HfZrO4 in Pc, lanthanum–tantalum defect pair (La(Hf)–Ta(Hf)), ferroelectric orthorhombic phase with alternating (001) planes of Hf and Zr, q = -1, S = 1/2, near-C1 symmetry by DD-PBE0 on HSE06 geometries → total hafnium spin population 0.01 electrons, total lanthanum spin population 0.01 electrons, total oxygen spin population 0.24 electrons, total tantalum spin population 0.66 electrons, total zirconium spin population 0.08 electrons
monoclinic HfO2, silicon–tungsten defect pair (Si(Hf)–W(Hf)), spin-1/2 center with charge -1 and roughly C1 symmetry by DD-PBE0 on HSE06 geometries (remark: may be spin-contaminated) → total hafnium spin population 0.03 electrons, total oxygen spin population 0.08 electrons, total silicon spin population -0.60 electrons, total tungsten spin population 1.49 electrons
zircon-type HfSiO4, phosphorus–titanium defect pair (P(Si)–Ti(Hf)), spin-1/2 center with charge -2 and roughly C1 symmetry by DD-PBE0 on HSE06 geometries → total hafnium spin population 0.01 electrons, total oxygen spin population 0.07 electrons, total phosphorus spin population 0.00 electrons, total silicon spin population 0.00 electrons, total titanium spin population 0.92 electrons